Computed values

Formula & Case & Functional & Remark & Result \\
\hline
HF-mediated Si–O bond hydrolysis in SiF$_3$–OSiH$_3$ (SiO$_2$ cluster model) in water & 3 additional explicit water molecules, 1 M etchant, associative mechanism & r2SCAN-D4/SMD//B3LYP-D4 & this method missed its lab check; the change with temperature is unreliable & log10(k$_{Eyring}$/s⁻¹) per bond at 80 °C with 1 mol/L etchant 5.7 \\
single Co atom on S-deficient freestanding monolayer 1T-PtS$_2$, one S atom removed from the top surface & - & HSE06+rVV10 on r2SCAN+rVV10 geometries & the same calculation in r2SCAN+rVV10 missed its lab check & E$_{bind}$ at the most favourable binding site, free-atom reference, positive when bound 3.66 eV; energy at the penetration transition state, referenced to the free atom -1.40 eV; energy change from an adatom on the pristine sheet to the most stable site -1.99 eV; saddle-point energy for permeation through the sheet, relative to an adatom on the pristine sheet 0.27 eV \\
GeCl + OH⁺ product channel in the gas-phase dissociation of GeCl(OH)⁺ & - & ωB97M-V//ωB97X-D3(BJ) & not checked against measurements & ΔE$_{diss}$(0 K) 7.41 eV \\
amorphous InGaZnO$_4$ with a low mass density of 5.53 g cm⁻³ & O atom (bonded to 3 In; to 4 In without the defect; 2.40 Å from the defect) at an O vacancy holding one H (charge +1; as H on metal; the missing O was bonded to 3 In and 1 Ga; nearest metals Ga at 1.9 Å, In at 2.2 Å, In at 2.4 Å, In at 2.6 Å and Zn at 3.3 Å) & DFT (r2SCAN) & not checked against measurements; a learned potential made the glass; includes a lasting rearrangement of the glass; without the cell's charged background, about 0.2 eV higher per unit of positive charge; with the core hole its sign may differ & initial-state O 1s binding energy relative to the average for oxygen in the defect-free film -0.05 eV; initial-state oxygen 1s core-electron binding energy minus that of the same atom without the defect 0.11 eV \\